Simulation summary

Compound; Symmetry; Case; Functional; Result
Fe2AsCl; P4mm; sulfur replacing chlorine (S_Cl), 12.5% S doping; rev-vdW-DF2; "lattice constant a 3.445 Å; lattice constant c 5.924 Å; mean distance from the doped site to its 4 nearest neighbours 2.237 Å; change in volume per atom -0.962 %"
yttrium scandium indium nitride (Y2ScInN4); I-4m2; silicon replacing indium (Si_In), on 1 of 4 sublattice sites; PBEsol; "lattice constant a 4.723 Å; lattice constant c 9.363 Å; mean distance from the doped site to its 6 nearest neighbours 2.207 Å; change in volume per atom -0.881 %"